crystal & symmetry & system & functional & maximum first-shell bond length around indium [angstrom] & (100) out-of-plane strain [%] \\
\hline
InGaAsSb & Pmm2 & +2.4% biaxial strain in the (100) plane & GGA-PBEsol & 2.801 & -1.563 \\